{"formula": "ordered KNaSi₀.₅Ge₀.₅As₂", "sg": "C2, monoclinic", "xc": "DFT (LDA)", "remark": "doubtful: it includes the strain energy of another functional's geometry", "energy of mixing from KNaGeAs2 and KNaSiAs2 in the Ima2 structure [meV/atom]": 0.782}
{"formula": "ordered KNaSi₀.₇₅Ge₀.₂₅As₂", "sg": "C2, monoclinic", "xc": "DFT-PBEsol", "remark": "doubtful: it includes the strain energy of another functional's geometry", "energy of mixing from KNaGeAs2 and KNaSiAs2 in the Ima2 structure [meV/atom]": 0.512}